Calculated properties

Crystal  Symmetry  Case  Theory  Remark  Result
bcc Mo Σ3(111)[11̄0] symmetric tilt grain boundary with interstitial H  -  30-site bicrystal (narrowest width 4.5 Å, GBs 14 Å apart) with one H per 0.17 nm² of GB, stretched normal to the GB plane at 0 K with the lateral cell vectors frozen  RPBE  not checked against measurements; usually a few % past an instability  ideal tensile strength (maximum normal stress) 29.8 GPa
InP  F4̄3m  ordered alloy with gallium at a site fraction x = 1/4 on the indium sublattice, neutral In₃GaP₄ supercell, space group P4̄3m, uniaxial tension along [111], all other stress components relaxed  DFT (r2SCAN)  not checked against measurements; earlier instabilities weren't tested  tensile σ_ideal (first true-stress peak) 12.3 GPa; engineering tensile strain at peak stress 14.1 %; Δσ_ideal/σ_ideal(pure host) -2.5 %